DFT results

HSE06 gives Nb on W's site next to interstitial H in 2H-WS2 (P63/mmc) (2H polytype, at the measured lattice, charge 0, C2v symmetry) a mean H–W distance (defect H to 2 W neighbours) of 1.836 Å.